Simulation summary

With r2SCAN+rVV10, we obtain for sphalerite-type AlN with 12.5% Mg occupancy of the cation sites and a compensating vacancy fraction of 4.17% on the N sites (stress-free, one quasi-random Al42Mg6N46 cell) an ECN(Al) of 3.9, a mean bond distance of Al to its bonded neighbours of 1.888 Å, an ECN(Mg) of 3.3, a mean bond distance of Mg to its bonded neighbours of 2.000 Å, an ECN(N) of 3.9 and a mean bond distance of N to its bonded neighbours of 1.897 Å. Calculations on ZrO2:Al (12.5 cat%) in the monoclinic P21/c phase with compensating V_O on 3.12% of sites (clamped to the polar phase's (001) plane at 0% biaxial strain, in its own lowest orientation, one quasi-random Zr28Al4O62 cell) with r2SCAN+rVV10 yield an ECN(Al) of 5.4, a mean bond distance of Al to its bonded neighbours of 1.920 Å, an ECN(Zr) of 6.4, a mean bond distance of Zr to its bonded neighbours of 2.128 Å, an ECN(O) of 3.2 and a mean bond distance of O to its bonded neighbours of 2.095 Å.